{"formula": "amorphous In-Ga-Zn oxide (In:Ga:Zn = 2:1:1)", "case": "Zn atom (neighbours O at 1.94, 1.97, 2.01 and 2.17 Å; H at 1.85 Å; nearest metal Zn at 2.91 Å; 1.85 Å from the defect) at an O vacancy with one H 2.6 Å away (charge -1; as H on metal; the missing O was bonded to 1 In, 1 Ga and 2 Zn; the metals nearest to the vacant site are Ga at 1.6 Å, In at 1.7 Å, Zn at 2.2 Å, Zn at 2.3 Å and Zn at 3.6 Å)", "xc": "r2SCAN meta-GGA", "remark": "not checked against measurements; a learned potential made the glass; metals trap two of the electrons, and in HSE06 such forms are almost never as stable as charge +1; without the cell's charged background, about 0.2 eV higher per unit of positive charge; with the core hole its sign may differ", "initial-state Zn 1s binding-energy shift (relative to its element's mean in the defect-free film) [eV]": 0.11, "initial-state Zn 1s binding-energy shift (relative to the same atom without the defect) [eV]": 0.40}
{"formula": "initially unpassivated 4H-SiC(11-20) with 18.6 nm⁻² adsorbed Cl", "case": "cell area 1.07 nm²", "xc": "r2SCAN+rVV10", "remark": "a rebuilt layer, which a real surface needn't reach; from a provisional projection", "mean ICOHP of the intact back bonds to Si before the modification (surface C bonded to 1 Cl of the added atoms) [eV]": -8.28, "mean ICOHP of the intact back bonds to Si after the modification (surface C bonded to 1 Cl of the added atoms) [eV]": -7.10}
{"formula": "pristine Ir(111) slab", "case": "band of the up-and-down vibration of H bonded to three Ir (one mode per cell) at the reacting site before the step NMe2* + H* → HNMe2 (earlier: HNMe2 dissociates at a bond to H), simulation cell of 1.0 nm²", "xc": "r2SCAN+rVV10", "remark": "not checked against measurements", "infrared intensity (per cell, field normal to the surface) [km/mol]": 0.0}
{"formula": "amorphous oxide with a metal composition of In:Ga:Zn = 2:1:2", "case": "O atom (bonded to 1 In, 1 Ga and 1 Zn; 2.86 Å from the defect) at interstitial H (charge -1; as H on metal; nearest metals Zn at 1.6 Å, In at 1.9 Å, Ga at 3.4 Å, Zn at 3.5 Å and Zn at 3.5 Å)", "xc": "LAK on r2SCAN geometries", "remark": "such values missed their lab check; a learned potential made the glass; usually not the lowest form at this charge", "quadrupole coupling C_Q of ¹⁷O [MHz]": 4.14}